{"formula": "cobalt(II) iodate", "sg": "P2₁, no. 4", "measured": "Co(IO3)2 (phase not stated): formation enthalpy -520.2 kJ/mol, or -0.5991 eV/atom (298.15 K)", "xc": "r²SCAN", "ΔEf [eV per atom]": -0.52}
{"formula": "Ba₃Fe₈Ge₂As₆", "sg": "Amm2, no. 38", "xc": "GGA-PBE", "magnetization M [μ_B/atom]": 0.00}
{"formula": "ullmannite-type IrSbS", "xc": "r²SCAN", "magnetization M [μ_B/atom]": 0.00}
{"formula": "CsPbBr₂Cl", "sg": "Pnma, no. 62", "xc": "r2SCAN+rVV10", "shear modulus G [GPa]": 8, "modulus of elasticity [GPa]": 20}
{"formula": "KBaP", "sg": "F-43m", "xc": "HSE06 under pressure (with r2SCAN's cells and pressures)", "HSE06 bandgap deformation potential dE_g/dlnV [eV]": -2.20, "volume deformation potential aV of the smallest direct HSE06 gap [eV]": 0.33}
{"formula": "Li₂AlMoO₄", "sg": "Cmc2₁, no. 36", "xc": "r2SCAN+U", "mass density [g/cm³]": 4.62, "signed distance to the hull of all other phases (positive above) [meV atom⁻¹]": 60}
{"formula": "Sr₂Bi₂O₄Te", "sg": "I4₁/amd, no. 141", "xc": "r2SCAN+rVV10", "average volume per atom [A^3/atom]": 24.9}
{"formula": "Ho₃Hg", "sg": "I4̄, no. 82", "xc": "r²SCAN", "remark": "4f moments left out; the magnetic order is undecided", "magnetization M [μ_B/atom]": 0.17}
{"formula": "TlAlTe2", "sg": "I4/mcm", "xc": "HSEsol", "calculated electronic band gap [eV]": 0.86}
{"formula": "BaPdTeO5", "sg": "Imma", "xc": "r2SCAN+rVV10", "calculated direct band gap [eV]": 0.65}
{"formula": "KNbS₂", "sg": "P6₃/mmc, no. 194", "xc": "G0W0 with the Wannier-Mott model (from r2SCAN)", "G0W0-BSE energy of the first direct exciton [eV]": 1.70}
{"formula": "PrOs₃B₂", "sg": "P6/mmm, no. 191", "xc": "GGA-PBE", "remark": "4f levels left out", "calculated electronic band gap [eV]": 0.00}